| formula | symmetry | method | remark | result | experiment |
|---|---|---|---|---|---|
| BePt6V | Fm-3m | DFT-r2SCAN | - | V/N 14 Å³ per atom | - |
| Sn2SeS3 | Pm | r²SCAN+rVV10 | - | calculated monolayer Eg,dir − Eg 0.08 eV; single-layer E_vac − E_VBM (E_vac − EF for a metal) 6.68 eV; vacuum level difference across the freestanding monolayer 0.18 eV; calculated band gap increase from bulk to freestanding monolayer 0.11 eV; net magnetic moment per unit area of a freestanding monolayer 0 μB per nm² | - |
| ZrBa2GeO6 | P6_3/mmc | DFT-r2SCAN | - | V/N 14 Å³ per atom | - |
| BiAcBa2O6 | Fm-3m | DFT-r2SCAN | - | V/N 18 Å³ per atom | - |
| PdZnCsF5 | Imma | r²SCAN+rVV10 | - | bulk elastic modulus 50 GPa | - |
| TlPF6 | Fm-3m | DFT-HSE06 | - | calculated Eg^dir 7.54 eV | - |
| Cu5LuS4 | P2/c | DFT-HSE06 | - | magnetic moment 0.0 μ_B/atom | - |
| AuTlS | Imma | r²SCAN+rVV10 | - | V/N 28 Å³ per atom | - |
| chalcopyrite FeCuSe2 | - | r²SCAN+rVV10 | - | crystal density 5.53 g/cm3; energy relative to competing phases 28 meV per atom; cohesive energy (E_coh) 3.95 eV atom⁻¹ | density = 5.45 g/cm³ (eskebornite, X-ray density) |
| Na2PdS6 | I4/m | r²SCAN+rVV10 | - | E_f -0.6 eV atom⁻¹ | - |
| (H3O)I·H2O | P1 | optB86b-vdW | - | V/N 14 Å³ per atom | - |
| HgAg2GeSe4 | Pmn2_1 | r²SCAN+rVV10 | - | V/N 26 Å³ per atom | - |
| NbTbBa2O6 | I4/m | DFT-PBE | 4f levels left out | calculated Eg 3.1 eV | - |
| Li2BeH4 | P-42c | DFT-r2SCAN | - | magnetic moment 0.0 μ_B/atom | - |
| FeCs2F6 | I4/mmm | DFT-HSE06 | - | E_f -2.6 eV atom⁻¹ | - |
| LuSr2F7 | I4mm | G0W0 with spin-orbit coupling | - | calculated Eg 9.9 eV | - |